{"compound": "Ba5Co5O14", "space_group": "P-3m1", "method": "WC", "largest spin moment on one atom [μB]": 2.652}
{"compound": "ordered Rb0.5Li0.5HBrCl", "space_group": "C2", "method": "AM05", "electron effective mass [electron masses]": 0.44}
{"compound": "Cd4HgS4Se", "space_group": "Cm", "method": "HSE06 hybrid DFT", "formation energy [eV per atom]": -0.67}
{"compound": "GaLaSe2", "space_group": "Pmc21", "system": "(010) slab, 11.6 Å film", "method": "GGA-PBEsol", "electron affinity [eV]": 2.93}
{"compound": "ordered Mg1.5Zn0.5SnO3", "space_group": "Pm", "system": "Pb(Sn) center (site 1 of 2), 1 in 4", "method": "rVV10", "calculated widest gap near the Fermi level [eV]": 1.677, "calculated gap between filled and empty levels [eV]": 1.677}
{"compound": "Tl2ZrBr6", "space_group": "R-3", "method": "r²SCAN+rVV10", "formation energy [eV per atom]": -1.57}
{"compound": "SnInCu", "space_group": "P42/mmc", "system": "(101) slab, 10.9 Å film", "method": "HSE06 hybrid DFT", "work function [eV]": 4.21}
{"compound": "RuIrO4", "space_group": "Cmmm", "system": "neutral C interstitial, 24-atom cell, from the pure elements", "method": "SevenNet-l3i5 (machine-learned potential)", "formation energy [eV]": 2.70}
{"compound": "LaScAgGa", "space_group": "F-43m", "system": "(110) surface, 10.1 Å film", "method": "GGA-PBEsol", "calculated band gap [eV]": 0.00}
{"compound": "SnSi6C2Ge5", "space_group": "P1", "system": "neutral Si vacancy (site 2 of 6), 28-atom cell, from the pure elements", "method": "PET-MAD-S 1.6 (machine-learned potential)", "remark": "doubtful: a label or description may not fit the structure that was computed", "formation energy [eV]": 0.89}
{"compound": "AuCsSe3", "space_group": "C2/c", "system": "(100) slab, 9.1 Å film", "method": "PET-OMat-S+D3(BJ) (machine-learned potential)", "surface energy [J/m²]": 0.32}
{"compound": "Sn2Te3S", "space_group": "Fmm2", "method": "r²SCAN+D3(BJ)", "remark": "doubtful: the gap is so narrow that the bands may be crossed or inverted", "calculated band gap [eV]": 0.10}
{"compound": "Ga4La3Cl", "space_group": "I4/mcm", "system": "Se(Cl) center, 1 in 4", "method": "optPBE-vdW", "density of states within about 0.4 eV of the Fermi level [states/eV per atom]": 0.407}
{"compound": "Hg2CdSeTe2", "space_group": "I-4m2", "system": "Cl(Te) center, 1 in 10", "method": "HSE06 hybrid DFT", "calculated widest gap near the Fermi level [eV]": 0.374, "calculated gap between filled and empty levels [eV]": 0.000}
{"compound": "InNiPdMg", "space_group": "F-43m", "method": "BLYP", "formation energy [eV per atom]": -0.37}
{"compound": "La4Cu2O", "space_group": "I4/mmm", "system": "F substituting for O, 1 in 5", "method": "r2SCAN meta-GGA", "substitution energy [eV]": 0.48}